Simulation summary

tetragonal CoPd3 (space group I4/mmm) | PBEsol | electronic DOS in a window of about ±0.4 eV centered on the Fermi energy: 1.290 states/eV per atom | spin polarization around the Fermi energy: -51.49 % | largest local spin magnetic moment μ_spin: 2.094 Bohr magnetons; vs lab value: CoPd3 (phase not stated): ordered moment 1.92 μB (for Co, neutron diffraction)
hexagonal ordered HfNbCSe0.5S0.5 (space group P-6m2), superlattice with a 1 + 1 repeat | vdW-DF-cx | electronic DOS in a window of about ±0.4 eV centered on the Fermi energy: 0.370 states/eV per atom
Ti6SnPb (space group Pm-3), 1 + 1 superlattice | PBEsol | electronic DOS in a window of about ±0.4 eV centered on the Fermi energy: 1.489 states/eV per atom | frequency of the highest optical mode at Γ in the computed cell: 311.4 cm⁻¹
tetragonal ordered CoAlSi0.5Ge0.5 (space group P4/nmm), superlattice with a 2 + 2 repeat | SOGGA11 | electronic DOS in a window of about ±0.4 eV centered on the Fermi energy: 0.582 states/eV per atom
monoclinic FeMnMoV4W (space group Pm), superlattice with a 2 + 2 repeat | r²SCAN (remark: doubtful: the cells may be in different spin or electronic states, so their differences needn't come from the stated change) | electronic DOS in a window of about ±0.4 eV centered on the Fermi energy: 0.654 states/eV per atom
tetragonal SiTaTi (space group P4/mbm), superlattice with a 1 + 1 repeat | optB88-vdW | electronic DOS in a window of about ±0.4 eV centered on the Fermi energy: 0.626 states/eV per atom
tetragonal CNO2Ti4 (space group P4/mmm), superlattice with a 2 + 2 repeat | PBEsol | electronic DOS in a window of about ±0.4 eV centered on the Fermi energy: 0.489 states/eV per atom
cubic AsCr2 (space group Fm-3m) | PBEsol+SOC (remark: not the ground state) | electronic DOS in a window of about ±0.4 eV centered on the Fermi energy: 1.304 states/eV per atom | largest local spin magnetic moment μ_spin: 1.903 Bohr magnetons | max. abs. orbital moment on a single atom: 0.008 Bohr magnetons; vs lab value: AsCr2 (P4/nmm): ordered moment 1.2 μB (for Cr, 77 K, Cr II site)
trigonal ordered TiMg0.5Zn0.5Ga (space group P-3m1), superlattice with a 2 + 2 repeat | r2SCAN+D3(BJ)-ATM | electronic DOS in a window of about ±0.4 eV centered on the Fermi energy: 0.503 states/eV per atom
orthorhombic AlNi2YZr (space group Imm2) | TM | electronic DOS in a window of about ±0.4 eV centered on the Fermi energy: 0.918 states/eV per atom
tetragonal FeGaMn2 (space group P4/mmm) | HSE06 | electronic DOS in a window of about ±0.4 eV centered on the Fermi energy: 0.421 states/eV per atom | spin polarization around the Fermi energy: -36.98 % | largest local spin magnetic moment μ_spin: 3.559 Bohr magnetons
monoclinic ordered ZnSi0.5Ge0.5P2 (space group Pm), superlattice with a 1 + 1 repeat | LDA | electronic DOS in a window of about ±0.4 eV centered on the Fermi energy: 0.153 states/eV per atom
tetragonal PtY3Zn2 (space group P4/mmm) | WC | electronic DOS in a window of about ±0.4 eV centered on the Fermi energy: 0.662 states/eV per atom
hexagonal GePdPt (space group P6_3mc) | PBEsol | electronic DOS in a window of about ±0.4 eV centered on the Fermi energy: 0.338 states/eV per atom
BaSrAg4Al2 (space group Amm2), 1 + 1 superlattice | r²SCAN | electronic DOS in a window of about ±0.4 eV centered on the Fermi energy: 0.539 states/eV per atom
cubic Ag4ScSn (space group F-43m) | r²SCAN | electronic DOS in a window of about ±0.4 eV centered on the Fermi energy: 0.673 states/eV per atom